Computed values

At the r2SCAN meta-GGA level, monoclinic Pd<sub>6</sub>Sr<sub>2</sub>Sb (C2/m) shows a volume of 20 Å³/atom.
According to r2SCAN meta-GGA, tetragonal Ga<sub>2</sub>CuCr (P4/mmm) has a mean Bader basin volume (Cr) of 11.7 Å³, a mean Bader basin volume (Cu) of 13.5 Å³ and a mean Bader basin volume (Ga) of 15.0 Å³.
At the r2SCAN meta-GGA level, Pd4SbTe (Cmc21) shows a states at the Fermi level per eV per atom of its element (Pd 4d) of 0.24, a states at the Fermi level per eV per atom of its element (Sb 5s) of 0.086, a states at the Fermi level per eV per atom of its element (Sb 5p) of 0.30, a states at the Fermi level per eV per atom of its element (Te 5s) of 0.032 and a states at the Fermi level per eV per atom of its element (Te 5p) of 0.54.
According to r2SCAN+rVV10, monoclinic PuBiRb<sub>2</sub>Te<sub>4</sub> (P2/m) has a nearest neighbours (Pu–Te) of 3.16 Å, a nearest neighbours (Bi–Te) of 3.17 Å and a nearest neighbours (Rb–Te) of 3.63 Å.
At the HSE06 hybrid DFT level, KMnCr2O8 (P-1) shows a sizes of the largest moments within atomic spheres (Mn) of 3.27 μB.
At the r2SCAN meta-GGA level, the 121Sb Mössbauer resonance in tetragonal Pd<sub>3</sub>IrCa<sub>2</sub>Sb<sub>4</sub> (P-4m2) shows a mean isomer shift against InSb of 0.53 mm/s.
At the r2SCAN with spin–orbit coupling level, orthorhombic BaSi<sub>2</sub>O<sub>5</sub> shows a valence spin splitting of 0.00 meV, a valence spin splitting coefficient α of 0.00 eV Å, a conduction spin splitting of 0.00 meV and a conduction spin splitting coefficient α of 0.00 eV Å.
According to r2SCAN meta-GGA, tetragonal AuPd<sub>6</sub>Mg<sub>2</sub> (P4<sub>2</sub>/mnm) has an interband ε2 (0.5 eV) of 72, an interband ε2 (0.75 eV) of 58, an interband ε2 (1 eV) of 44, an interband ε2 (1.25 eV) of 34, an interband ε2 (1.5 eV) of 26 and an interband ε2 (2 eV) of 18.
At the r2SCAN meta-GGA level, hexagonal AlPdTh (P-62m) shows a reflectance (450 nm) of 54 %, a reflectance (550 nm) of 61 %, a reflectance (633 nm) of 58 % and a reflectance (650 nm) of 59 %.
According to r2SCAN meta-GGA, orthorhombic IrRhMoV (Pmmm) has an interband ε2 (0.5 eV) of 37, an interband ε2 (0.75 eV) of 22, an interband ε2 (1 eV) of 25, an interband ε2 (1.25 eV) of 37, an interband ε2 (1.5 eV) of 36 and an interband ε2 (2 eV) of 43.
According to r2SCAN meta-GGA, Li4Yb3Ge2N6 (C2/m) has a plasma frequency of 0.51 eV, a rms Fermi velocity of 1.41 ×10⁵ m/s, a resistivity times mean free path of 407 ×10⁻¹⁶ Ω m², a lowest plasma frequency of 0.34 eV, a highest plasma frequency of 0.70 eV and a resistivity times mean free path along best axis of 259 ×10⁻¹⁶ Ω m².
According to r2SCAN meta-GGA, MAB phase Mo2AlB2 (Cmmm) has a permittivity at 633 nm (ε1) of 14 and a permittivity at 633 nm (ε2) of 11.
At the HSE06 hybrid DFT level, triclinic PdLiCl<sub>4</sub> (P-1) shows a calculated band gap of 1.9 eV.
At the r2SCAN meta-GGA level, SrRuGa6 (P4/mmm) shows a wavelength (dip in reflectance) of 410 nm and a reflectance (dip in reflectance) of 48 %.
According to r2SCAN+rVV10, the 121Sb Mössbauer resonance in orthorhombic Au<sub>3</sub>Cs<sub>2</sub>Sb<sub>4</sub> (Fmmm) has an isomer shift against InSb (Sb) of -1.10 mm/s, a quadrupole coupling (Sb) of -5.89 mm/s, a field gradient Vzz (Sb) of 13.4 ×10²¹ V/m² and a field gradient's asymmetry (Sb) of 0.33.
At the r2SCAN meta-GGA level, Mg2PtAl3 (P63/mmc) shows a mean Bader charge (Mg) of 1.60 e, a mean Bader charge (Pt) of -4.44 e and a mean Bader charge (Al) of 0.41 e.
According to r2SCAN+rVV10, monoclinic TaAgS<sub>3</sub> (P2<sub>1</sub>/m) has an electron mass (along b) of 0.31 m_e, an electron mass (at 2° from a) of 0.38 m_e and an electron mass (at 2° from the normal to the ab plane) of 2.9 m_e.
At the r2SCAN meta-GGA level, orthorhombic IrTiBa<sub>4</sub>O<sub>8</sub> (Cmmm) shows a mean Bader basin volume (Ba) of 22.9 Å³, a mean Bader basin volume (Ti) of 7.0 Å³, a mean Bader basin volume (Ir) of 11.8 Å³ and a mean Bader basin volume (O) of 13.1 Å³.
According to r2SCAN meta-GGA, tetragonal Pd<sub>9</sub>Zr<sub>2</sub>Hf (P4/mmm) has a states at the Fermi level per eV per atom of its element (Hf 5d) of 0.32, a states at the Fermi level per eV per atom of its element (Zr 4d) of 0.67 and a states at the Fermi level per eV per atom of its element (Pd 4d) of 0.052.
At the r2SCAN+rVV10 level, orthorhombic GeI<sub>3</sub>Cl (Pmn2<sub>1</sub>) shows a mean Bader charge (Ge) of 1.19 e, a mean Bader charge (I) of -0.22 e and a mean Bader charge (Cl) of -0.52 e.
At the r2SCAN meta-GGA level, hexagonal PtScAs (P-62m) shows an electrons per atom (filled shells, Sc 3d) of 1.9, a band centre from the Fermi level (filled shells, Sc 3d) of -2.78 eV, an electrons per atom (filled shells, Pt 5d) of 8.9, a band centre from the Fermi level (filled shells, Pt 5d) of -3.76 eV, an electrons per atom (filled shells, As 4s) of 1.6 and a band centre from the Fermi level (filled shells, As 4s) of -12.37 eV.
According to r2SCAN+rVV10, monoclinic C<sub>18</sub>H<sub>14</sub>BrNO (P2<sub>1</sub>) has an electrons per atom (filled shells, N 2p) of 3.5, a band centre from the valence band top (filled shells, N 2p) of -4.44 eV, an electrons per atom (filled shells, Br 4p) of 5.0 and a band centre from the valence band top (filled shells, Br 4p) of -2.78 eV.
According to r2SCAN+U, monoclinic Fe<sub>2</sub>CaF<sub>10</sub> (Pc) has a shear modulus of 13.1 GPa, a Young's modulus of 32.8 GPa, a Poisson ratio of 0.25, a density of 3.03 g/cm³, a hydrostatic bulk modulus of 18.9 GPa and a universal anisotropy index of 3.3.
According to r2SCAN meta-GGA, orthorhombic Au<sub>2</sub>ScLa<sub>3</sub> (Ibam) has an absorption of a small sphere in water (400 to 700 nm) of 21 μm²/μm³ and an absorption of a small sphere in water (700 to 1350 nm) of 5.1 μm²/μm³.
At the r2SCAN+rVV10 level, monoclinic Rb<sub>2</sub>Ge<sub>2</sub>S<sub>5</sub> (C2/c) shows a distance to the next valence band of 0.00 eV.
According to r2SCAN meta-GGA, Ba4Ir3TaO12 (R-3m) has a bulk modulus of 147 GPa.
At the r2SCAN meta-GGA level, monoclinic Sn<sub>5</sub>Mg<sub>7</sub> (C2/m) shows a mean interband ε2 from 800 to 2500 nm of 14.
According to r2SCAN+U, monoclinic Fe<sub>4</sub>Bi<sub>3</sub>LaO<sub>12</sub> (Pm) has an energy of formation of -1.8 eV/atom.
According to r2SCAN meta-GGA, ScPd8Al2 (Immm) has a volume of 15 Å³/atom.
At the r2SCAN meta-GGA level, antiperovskite NiMn<sub>3</sub>N (Pm-3m) (remark: metallic, and in good metals electrons carry most of the heat) shows an electronic thermal conductivity by Wiedemann Franz at 300 K (PBEsol) of 4.1 W/(m K), a bulk over shear modulus of 1.61, a longitudinal sound speed of 6.10 km/s, a transverse sound speed of 3.55 km/s, a mean sound speed of 3.94 km/s, a Debye temperature of 517 K and a minimum lattice thermal conductivity of 1.4 W/(m K).
According to r2SCAN meta-GGA, monoclinic Mg<sub>2</sub>BN<sub>2</sub>Br (C2/c) has a mean electron mass of 0.36 m_e.
According to r2SCAN+rVV10, monoclinic La<sub>2</sub>CaBaSe<sub>4</sub> (P2/m) has a resistivity times mean free path along worst axis of 25.2 ×10⁻¹⁶ Ω m².